DFT results

DFT (PBEsol) run on α-cristobalite SiO2(101) with 4.9 single silanols per nm², band of the umbrella of CH3 bonded to Hf (one mode per cell) at the reacting site after the step O-H* + Hf(MeCp)2Me(OMe) → O-Hf(MeCp)Me(OMe)* + MeCpH, 1.6 nm² cell (remark: such values missed their lab check in r2SCAN+rVV10; the product may have lower forms) finished: wave number (harmonic) = 1121 1/cm